formula; space group; theory; result
Na3LiTi2O6; P1, no. 1; DFT-HSE06; "computed E_g (direct) 5.59 eV; ρ_calc 2.93 g/cm3; ΔE vs. competing phases 21 meV atom⁻¹"
HgVO3; P2_1/c, no. 14; r²SCAN+rVV10; "minimum optical phonon frequency at q = 0 28 cm^-1; highest Γ-point phonon frequency including LO–TO splitting 1018 cm^-1; smallest eigenvalue of the total (electronic + ionic) static dielectric tensor 11.57"
chalcopyrite InAlAs2; I-42d, no. 122; DFT-r2SCAN; high-frequency dielectric constant 9.80
Zr2TiNbSb2; P-4m2, no. 115; DFT-r2SCAN; "modulus of rigidity 32.1 GPa; Young modulus 89.1 GPa"
HfNb2B2; Amm2, no. 38; a learned potential, which relaxed it where DFT didn't; "volume of the structure optimised with an ML potential alone 13.30 A^3/atom; formation energy ΔE_f predicted by a machine-learned interatomic potential (MLIP) for its own relaxed structure -0.601 eV atom⁻¹; ML-potential energy above competing phases at the potential's own optimised structure 80 meV atom⁻¹"
Rh2BeH2; P4/mmm, no. 123; DFT-r2SCAN; ΔH_f -0.2 eV atom⁻¹
Li2TiHg3; P4/mmm, no. 123; DFT-r2SCAN; "ρ_calc 10.34 g/cm3; atomisation energy per atom 1.80 eV atom⁻¹; total density of states (TDOS) at E_F 0.402 per eV per atom"
GaAlO3; R3c, no. 161; DFT (LDA); "58.4 nm reflectivity calculated with time-dependent DFT 26.2 %; 30.4 nm reflectivity calculated with time-dependent DFT 0.96 %; absorption length at 58.4 nm (TDDFT) 6.0 nm; absorption length at 30.4 nm (TDDFT) 18.8 nm"